First-principles data

Within r2SCAN+D3(BJ), C2N2S3 in Pnma is found to have a G_VRH of 6.48 GPa, a VRH Young's modulus of 16.45 GPa and a Poisson's ratio (Hill) of 0.269.
Sr2In6Sn in P-3m1 was studied in r2SCAN+SOC (remark: doubtful), where its D(E) averaged from about 0.2 eV below to about 0.2 eV above EF equals 0.434 states/eV per atom.